crystal; space group; theory; result
Sn₄Ir₆La; P-6m2, No. 187; r2SCAN; "Sn 5s electron count per atom (filled states) 1.3; DOS-weighted average of E − E_F over occupied Sn 5s states -8.49 eV; Sn 5p electron count per atom (filled states) 2.6; DOS-weighted average of E − E_F over occupied Sn 5p states -4.16 eV"
GeV2O6; P-1; r2SCAN+U; "Ge 4s electron count per atom (filled states) 0.6; occupied Ge 4s band centre relative to the VBM -9.16 eV; Ge 4p electron count per atom (filled states) 0.9; occupied Ge 4p band centre relative to the VBM -6.17 eV; V 3d electron count per atom (filled states) 2.9; occupied V 3d band centre relative to the VBM -3.75 eV"
TiTaCAs; P-3m1; r2SCAN; "Ti 3d electron count per atom (filled states) 2.8; DOS-weighted average of E − E_F over occupied Ti 3d states -2.72 eV; Ta 5d electron count per atom (filled states) 3.9; C 2p electron count per atom (filled states) 3.4; DOS-weighted average of E − E_F over occupied C 2p states -4.26 eV; As 4s electron count per atom (filled states) 1.6"
Zn₈MgCa₃; R3m, No. 160; r2SCAN; "Zn 3d electron count per atom (filled states) 10; DOS-weighted average of E − E_F over occupied Zn 3d states -7.45 eV"
Ga₃V₄Ta₂N₃; C2/c, No. 15; r2SCAN; "Ta 5d electron count per atom (filled states) 3.6; DOS-weighted average of E − E_F over occupied Ta 5d states -3.73 eV; V 3d electron count per atom (filled states) 3.8; DOS-weighted average of E − E_F over occupied V 3d states -2.50 eV; Ga 4s electron count per atom (filled states) 1.1; DOS-weighted average of E − E_F over occupied Ga 4s states -7.17 eV"
C₁₂H₁₇NO₃; P-1, No. 2; r2SCAN+rVV10; "C 2p electron count per atom (filled states) 2.7; occupied C 2p band centre relative to the VBM -4.34 eV; H 1s electron count per atom (filled states) 0.7; occupied H 1s band centre relative to the VBM -4.85 eV; O 2p electron count per atom (filled states) 4.6; occupied O 2p band centre relative to the VBM -3.39 eV"
Au₄AgLa₂Si₃; P-4m2, No. 115; r2SCAN; "La 5d electron count per atom (filled states) 2.2; DOS-weighted average of E − E_F over occupied La 5d states -2.80 eV; La 4f electron count per atom (filled states) 0.2; DOS-weighted average of E − E_F over occupied La 4f states -2.13 eV; Ag 4d electron count per atom (filled states) 9.8; DOS-weighted average of E − E_F over occupied Ag 4d states -5.03 eV"
Ir₅RuB₄; C2/m, No. 12; r2SCAN; "Ru 4d electron count per atom (filled states) 7.2; DOS-weighted average of E − E_F over occupied Ru 4d states -3.39 eV; Ir 5d electron count per atom (filled states) 7.8; DOS-weighted average of E − E_F over occupied Ir 5d states -3.95 eV; B 2p electron count per atom (filled states) 2.4; DOS-weighted average of E − E_F over occupied B 2p states -5.25 eV"